Calculations on N occupying the oxygen site in underdense a-InGaZnO$_4$ (ρ = 4.75 g cm⁻³) (first coordination shell of the O site before defect formation: Ga 1.88 Å, Zn 2.01 Å, In 2.26 Å, In 2.45 Å) with HISS (remark: a learned potential made the glass; not checked against measurements, and a related check on crystals missed; a single hole may be bound too weakly; one site in one model) yield a transition level ε(+1/0) measured down from the CBM of 0.79 eV, a transition level ε(0/−1) measured down from the CBM of 1.20 eV, a transition level ε(+1/0) measured from the VBM of 2.62 eV and a transition level ε(0/−1) measured from the VBM of 2.20 eV. With HSE06 (relaxed in HSE06), we obtain for chlorine incorporated in place of oxygen in an amorphous In-Zn-O network (In-to-Zn ratio of 1 to 3) (where the host O atom was bonded to In at 2.08, 2.11 and 2.35 Å and to Zn at 2.15 Å) (remark: a learned potential made the glass; not checked against measurements; one site in one model; in a larger cell the conduction band may take its electrons) a transition level ε(+1/−1) measured down from the CBM of -1.48 eV. With HSE06 (relaxed in HSE06), we obtain for F_O in amorphous In-Ga-Zn-O (In:Ga:Zn = 2:1:2) (site-averaged value) (remark: a learned potential made the glass; not checked against measurements; some sites trap no further electrons; some of its traps are shallow in r2SCAN, and may ionise in a larger cell) a transition level ε(+1/−1) measured down from the CBM of -0.89 eV. Calculations on F_O in amorphous In-Ga-Zn-O (In:Ga:Zn = 4:1:1) (at an O site with original In–O bond lengths of 2.11, 2.11 and 2.11 Å) with HSE (remark: a learned potential made the glass; not checked against measurements; one site in one model; may include the glass's own relaxation; in a larger cell the conduction band may take its electrons) yield a transition level ε(+1/−1) measured down from the CBM of -0.95 eV.